First-principles data

homogeneous gas-phase protolytic reaction between Ta(NH2)Br4 and NH3 producing Ta(NH2)2Br3 and HBr | PW6B95-D3(BJ)//ωB97X-D3(BJ) (remark: the same calculation in ωB97M-V missed its lab check on transition metals' reaction enthalpies) | reaction enthalpy at 298 K 47.8 kJ/mol
gas-phase abstraction Al(CH3CH(CH3)O)(CH3)2 + Cl → Al(CH3CH(CH3)O)(CH2)(CH3) + HCl | r²SCAN-D4//ωB97X-D3(BJ) | reaction enthalpy at 298 K -30.7 kJ/mol
homogeneous gas-phase protolytic reaction between Ta(CH3)3Cl2 and CH3SH producing Ta(CH3S)(CH3)2Cl2 and CH4 | r²SCAN-D4//ωB97X-D3(BJ) (remark: the same calculation in ωB97M-V missed its lab check on transition metals' reaction enthalpies) | reaction enthalpy at 298 K -110.4 kJ/mol
bimolecular oxidative-addition reaction between IrH(CO)3(g) and CH4(g) producing IrH2(CH3)(CO)3(g) | PW6B95-D3(BJ)//ωB97X-D3(BJ) (remark: the same calculation in ωB97M-V missed its lab check on transition metals' reaction enthalpies) | reaction enthalpy at 298 K 21.1 kJ/mol
homogeneous gas-phase protolytic reaction between MoOCl4 and HBr producing MoOBrCl3 and HCl | PW6B95-D3(BJ)//ωB97X-D3(BJ) (remark: the same calculation in ωB97M-V missed its lab check on transition metals' reaction enthalpies) | reaction enthalpy at 298 K -5.7 kJ/mol
gas-phase formation of NbH3Cl2 and BH2Cl from NbH2Cl3 and BH3 via ligand exchange | r²SCAN-D4//ωB97X-D3(BJ) (remark: not checked against measurements) | reaction enthalpy at 298 K 36.4 kJ/mol
homogeneous gas-phase protolytic reaction between Hf(NH2)Cl3 and NH3 producing Hf(NH2)2Cl2 and HCl | PBE0-D3(BJ)//ωB97X-D3(BJ) (remark: the same calculation in ωB97M-V missed its lab check on transition metals' reaction enthalpies) | reaction enthalpy at 298 K 85.5 kJ/mol
the gas-phase ligand exchange Ta((CH3)3CN)(N(CH3)2)3 + AlH(CH3)2 → TaH((CH3)3CN)(N(CH3)2)2 + Al(N(CH3)2)(CH3)2 | PBE0-D3(BJ)//ωB97X-D3(BJ) (remark: not checked against measurements) | reaction enthalpy at 298 K -3.6 kJ/mol
the gas-phase ligand exchange RhCl3 + SiH(CH3)3 → RhHCl2 + SiCl(CH3)3 | CCSD(T)//ωB97X-D3(BJ) (remark: not checked against measurements; a ground state's spin is unsure; a large T1 diagnostic) | reaction enthalpy at 298 K -131.8 kJ/mol
gas-phase reaction HfCp2Cl2 + Si(NH2)4 → Hf(NH2)CpCl2 + Si(NH2)3(cyclo[CHCHCHCHCH]), second reactant: a molecular model of an amino group; surface modeled: silicon nitride | ωB97M-V//ωB97X-D3(BJ) (remark: not checked against measurements) | reaction enthalpy at 298 K 120.6 kJ/mol | Gibbs energy of reaction at 100 °C and 1 bar 100.8 kJ/mol | Gibbs energy of reaction at 200 °C and 1 bar 95.9 kJ/mol | Gibbs energy of reaction at 300 °C and 1 bar 91.1 kJ/mol | Gibbs energy of reaction at 400 °C and 1 bar 86.3 kJ/mol
homogeneous gas-phase protolytic reaction between ZrH2Cl2 and H2 producing ZrH3Cl and HCl | CCSD(T)//ωB97X-D3(BJ) (remark: the same calculation in ωB97M-V missed its lab check on transition metals' reaction enthalpies) | reaction enthalpy at 298 K 211.4 kJ/mol
gas-phase formation of WH2Br3 and BH2Br from WHBr4 and BH3 via ligand exchange | PW6B95-D3(BJ)//ωB97X-D3(BJ) (remark: not checked against measurements; strong spin-orbit coupling is left out) | reaction enthalpy at 298 K -0.7 kJ/mol